Calculated properties

Crystal  Space group  Case  Functional  Remark  Result
ordered Hf0.5Ti1.5SnC3  P3m1  -  PBEsol  -  K0 156 GPa
Ag3Te2  P4mm  -  MS1  -  E_form -0.05 eV per atom
Ba2AsCl  R-3m  on the lattice of Ba2PCl  LDA  without LO-TO splitting  top zone-centre optical mode 161 1/cm
SiSSe  Cmmm  at 8 GPa  rev-vdW-DF2  -  lowest zone-centre optic mode frequency (negative when imaginary) 49.41 1/cm
Pd4AuIn  C2/m  at 3 GPa  r²SCAN  -  V/N 15.8 Å3/atom
HfSiGe2O8  P2/m  -  PBEsol  -  E_form -2.36 eV per atom
ordered Cs0.5Rb0.5Te  Pmc21  -1% biaxial strain in the (001) plane  LDA  -  V/N 38.4 Å3/atom
Sr2AgGa3  Pmm2  -  PBEsol  -  V/N 24.8 Å3/atom
Zr4CN3  R-3m  at 3 GPa  r²SCAN  without LO-TO splitting  top zone-centre optical mode 603 1/cm
MgScNO  P4/mmm  -2.4% uniaxial strain along [001]  PBEsol on HSE06 bands+SOC  doubtful  electron mobility along the stress direction at 300 K 53.73 cm²/(V s); p-type carrier mobility at 300 K (orientational average) 265.9 cm²/(V s); hole mobility parallel to the applied stress at 300 K 41.77 cm²/(V s); average hole mobility perpendicular to the stress at 300 K 378.0 cm²/(V s)
InWN3  R3c  -  r²SCAN  -  lowest zone-centre optic mode frequency (negative when imaginary) 130.5 1/cm; direction-averaged optical dielectric constant 9.950; long-wavelength refractive index n∞ averaged over polarisation directions 3.154; birefringence Δn (ne − no) -0.557
NiIr5  P-6m2  -  PET-OMat-S (machine-learned potential)  -  lowest zone-centre optic mode frequency (negative when imaginary) 49.52 1/cm
CsZn4P2As  P4/mmm  -  PET-MAD-S 1.6 (machine-learned potential)  -  V/N 22.0 Å3/atom
HfRuRhGa  F-43m  -  HSE06  -  calculated Eg 0.00 eV
Co2Al2Ge  P-3m1  -  r²SCAN+SOC  -  DOS near EF (about ±0.2 eV) 0.608 states/eV per atom
ordered Ge0.25Si0.75  P-4m2  -  r²SCAN  -  calculated Eg 0.56 eV
CsNaSe  P-6m2  -  HSE06  -  elastic stiffness constant C13 5.32 GPa; elastic stiffness constant C33 25.86 GPa; elastic stiffness constant C44 6.42 GPa; ν_VRH 0.277; longitudinal wave velocity of the polycrystalline aggregate 2.844 km/s; S-wave velocity of the polycrystalline material 1.579 km/s
Zr2S  P63/mmc  +1.5% uniaxial strain along [0001], other dimensions held  PBEsol  -  lowest zone-centre optic mode frequency (negative when imaginary) 76.22 1/cm
cubic perovskite CsYbCl3  Pm-3m  -  SG4  -  εs 9.6
Sc2Hf3N4  P-3m1  -  BEEF-vdW  -  V/N 12.9 Å3/atom
Mg2CuGaSe4  I-42m  +2.4% uniaxial strain along [110], other dimensions held  r²SCAN  -  lowest zone-centre optic mode frequency (negative when imaginary) 67.23 1/cm; direction-averaged optical dielectric constant 6.167; long-wavelength refractive index n∞ averaged over polarisation directions 2.483
ordered Ga0.2In0.8P0.4As0.6  Imm2  -  HSE06  -  calculated minimum direct band gap 0.816 eV
Na2Tl3Br5  C2/m  -  PBEsol  -  K0 19 GPa
Co2AgAl  P3m1  -  HSE06  doubtful: the run may have ended in a false, metastable or unconverged electronic or spin state; without LO-TO splitting  top zone-centre optical mode 305 1/cm
Rh3Sn  Fmmm  -  SCAN+rVV10  -  DOS near EF (about ±0.4 eV) 1.025 states/eV per atom
TaAlPt4  F-43m  -  r²SCAN  -  E_form -0.22 eV per atom
Ni3B (trinickel boride)  R-3c  -  PBEsol  -  elastic stiffness constant C33 265.7 GPa; elastic stiffness constant C44 69.28 GPa; ν_VRH 0.379; longitudinal wave velocity of the polycrystalline aggregate 6.068 km/s; S-wave velocity of the polycrystalline material 2.682 km/s; θD from the mean sound velocity 422.2 K
CaIn2GaAl  I-4m2  -  r²SCAN+SOC  -  E_form -0.25 eV per atom
RbAlTe2  I4/mcm  on the lattice of KAlTe2  GW (G₀W₀@r²SCAN)  -  calculated minimum direct band gap 3.290 eV
Sc2TiPd3  Cmmm  -  HSE03  -  calculated Eg 0.00 eV
PdTeI2  P21/m  -  PBEsol  -  DOS near EF (about ±0.4 eV) 0.232 states/eV per atom
KNaZnTe2  I-4m2  -  LDA  -  lowest zone-centre optic mode frequency (negative when imaginary) 60.46 1/cm